DFT results

According to HSE06, magnetite (Fe$_3$O$_4$) (external pressure of 20 GPa) has a DOS within ~0.4 eV of E$_F$ of 0.191 states/eV per atom and a spin polarisation near the Fermi level of -100 %.
At the vdW-DF3-opt2 level, SnCdBaO$_4$ in Pmc2$_1$, no. 26 shows an excess enthalpy over a mechanical mixture of Pbam Ba$_2$SnO$_4$ and Pbam Cd$_2$SnO$_4$ of 22.43 meV atom⁻¹.